DFT results

Task: estimate the HSE06 result for a Si dangling bond back-bonded to three O atoms near the SiO2/Si(001) interface (d_int = 3.1 Å (in a-SiO2, from interface #1)) (remark: one site in one model; this method missed its lab check).
Answer: (+1/0) charge transition level above the Si VBM 0.26 eV, E_CBM(Si) − ε(+1/0) 0.87 eV, ε(+1/0) − E_VBM, a-SiO2 3.91 eV and conduction band minimum of amorphous SiO2 minus the (+1/0) charge transition level 3.56 eV